{"formula": "TlInS2", "sg": "R-3m", "case": "electrons", "xc": "r2SCAN + SOC", "remark": "The undoped crystal's own electrons and holes change the coefficient by 10 μV/K or more up to 10¹⁸ per cm³ at 900 K, and the second set's often at heavier doping and lower temperature too. Those values hang on the gap, and on giving electrons and holes the same relaxation time. r2SCAN usually makes a gap too narrow. HSE06 gives these bands a gap of 1.21 eV", "Seebeck coefficient (1e+18 cm⁻³ doping, 900 K) [μV K⁻¹]": -529, "Seebeck coefficient (1e+19 cm⁻³ doping, 900 K) [μV K⁻¹]": -443, "Seebeck coefficient (1e+20 cm⁻³ doping, 900 K) [μV K⁻¹]": -252, "Seebeck coefficient (1e+21 cm⁻³ doping, 900 K) [μV K⁻¹]": -93}
{"formula": "MgIn2GeN4", "sg": "I-42m, No. 121", "case": "mobile electrons", "xc": "r2SCAN + SOC", "Seebeck coefficient (1e+18 cm⁻³ doping, 900 K) [μV K⁻¹]": -397, "Seebeck coefficient (1e+19 cm⁻³ doping, 900 K) [μV K⁻¹]": -209, "Seebeck coefficient (1e+20 cm⁻³ doping, 900 K) [μV K⁻¹]": -75}
{"formula": "TiAl3-type TaGa3", "case": "valence-band holes", "xc": "HSE06 + SOC", "Seebeck coefficient (1e+18 cm⁻³ doping, 900 K) [μV K⁻¹]": -16, "Seebeck coefficient (1e+19 cm⁻³ doping, 900 K) [μV K⁻¹]": -16, "Seebeck coefficient (1e+20 cm⁻³ doping, 900 K) [μV K⁻¹]": -12, "Seebeck coefficient (1e+21 cm⁻³ doping, 900 K) [μV K⁻¹]": 28}
{"formula": "LiHoGe", "sg": "P-62m, No. 189", "case": "valence-band holes", "xc": "r2SCAN + SOC", "remark": "The undoped crystal's own electrons and holes change the coefficient by 10 μV/K or more up to 10²⁰ per cm³ at 300 K, up to 10²⁰ at 600 K and up to 10²¹ at 900 K, and the second set's often at heavier doping and lower temperature too. Those values, of which some even have their sign reversed, hang on the overlap, and on giving electrons and holes the same relaxation time. r2SCAN can close a real gap. In the DFT code and without spin-orbit coupling, HSE06 gives these bands no gap", "Seebeck coefficient (1e+18 cm⁻³ doping, 900 K) [μV K⁻¹]": -26, "Seebeck coefficient (1e+19 cm⁻³ doping, 900 K) [μV K⁻¹]": -23, "Seebeck coefficient (1e+20 cm⁻³ doping, 900 K) [μV K⁻¹]": 2, "Seebeck coefficient (1e+21 cm⁻³ doping, 900 K) [μV K⁻¹]": 87}